DFT results

crystal; space group; system; theory; remark; result
ZrOSe; I-4m2; in the ZrOS lattice; GGA-PBEsol; -; "mean nearest-neighbour distance 2.256 Å; avg. NN distance at the Se site (3 neighbors) 2.457 Å"
O3-CoLiO2; -; under biaxial strain of +2% in the (0001) plane; GGA-PBE; doubtful; static dielectric constant ε_0 19.1
GaScN2; P-4m2; +3% strain applied along the [100] axis; LDA; -; atomic volume 12.7 Å3/atom
GeSi13; R3m; -; rev-vdW-DF2; doubtful: it includes the strain energy of another functional's geometry; formation energy from the elements 0.01 eV per atom
HfO2; Pca21; -3.6% biaxial strain in the (001) plane; RPBE; -; "strain energy 42.35 meV/atom; average of the two in-plane principal stresses (tension taken as positive) -17.11 GPa"
TiHf2Se4Te2; P3m1; (0001) in-plane biaxial strain of +2.4%, no out-of-plane cell relaxation; PBE+D3(BJ); doubtful; average DOS within approximately ±0.2 eV of the Fermi level 0.213 states/eV per atom
W2MoReS8; P-6m2; -; PBE+D3(BJ); -; "a 3.152 Å; c 24.05 Å; crystallographic density D_x 7.272 g/cm3; mean nearest-neighbour distance 2.402 Å"
Mg2HfZrO6; Fm-3m; -; AM05; doubtful; m_h* (harmonic average over directions) 1.575 m0